Computed values

At the a learned potential, quasi-harmonic to first order, on a structure that the potential relaxed and DFT didn't level, TaRe4Al4 (space group #139) shows a MLIP-predicted CLTE at T = 300 K, averaged over the three axes of 6.2 ppm/°C, a mean α_L (ML potential, 300–1000 K) of 6.8 ppm/°C, a MLIP-predicted mode-averaged Gruneisen parameter at T = 300 K of 1.64, an α_V K_T (300 K, ML potential) of 4.14 MPa/K, a linear thermal expansion coefficient along the a axis at 300 K from a machine-learning potential of 5.3 ppm/°C and a b-axis CTE at 300 K (ML potential) of 5.3 ppm/°C.
According to r²SCAN, HfTiGeO6 (space group P21/c) has a formation energy from the elements of -2.96 eV atom⁻¹.
At the r²SCAN level, monoclinic wolframite ScNbO4 shows a BTE-calculated LTC along the a axis at 300 K using r2SCAN of 8.79 W/m·K, a r2SCAN lattice thermal conductivity κ_L in the b direction at 300 K from the phonon Boltzmann equation of 5.70 W/m·K, a κ_L,c(300 K) from DFT (r2SCAN) + phonon BTE of 10.46 W/m·K, a phonon mean free path at 50% cumulative lattice thermal conductivity at 300 K (BTE, r2SCAN) of 22.8 nm, a directionally averaged lattice thermal conductivity κ_l at 300 K for a monoisotopic composition (Peierls–Boltzmann equation, r2SCAN) of 8.32 W/m·K and a relative weight of four-phonon processes in the scattering of heat-conducting phonons at 300 K (r2SCAN Boltzmann transport) of 3.7 %.
According to r2SCANh, Na2LiAgAu2Se3 (space group #12) (remark: without LO-TO splitting) has a maximum zone-center phonon frequency (no LO-TO splitting) of 290 1/cm.
At the r²SCAN level, Li4ON2 (space group Imm2) shows a calculated bandgap of 0.00 eV.
According to r²SCAN, NOF3 (space group #205) has a formation energy from the elements of -0.56 eV atom⁻¹.
At the r²SCAN level, PtSnSe (space group #29) (temperature: 300) shows a κ_L,c(300 K) from DFT (r2SCAN) + phonon BTE of 10.97 W/m·K.
At the r2SCAN+rVV10 level, BaGeO2 (space group #62) shows a cell volume per atom of 19.4 Å³/atom.
According to r2SCAN+U, Bi2Ti2O7 (space group #46) has a ρ of 7.25 g/cc and a formation energy ΔE_cp relative to the most competing phases of 13 meV per atom.
According to r²SCAN, Zr2Be2C3 (space group R-3m) has an electrical resistivity of a square nanowire 8 nm wide at 300 K (r2SCAN) of 57.3 micro-ohm cm.
At the r²SCAN level, ordered Ge0.9Si0.1 (space group #119) shows a cell volume per atom of 22.5 Å³/atom.
At the r²SCAN level, Y2WN4 (space group #62) shows an α_V/3 at 300 K (r2SCAN, full QHA) of 6.1 ppm/°C, a r²SCAN fraction of the positive part of CTE(300 K) compensated by modes with γ_i < 0 of 1 % and a thermal pressure slope ΔP_th/ΔT from 300 to 1000 K (r2SCAN) of 2.70 MPa/K.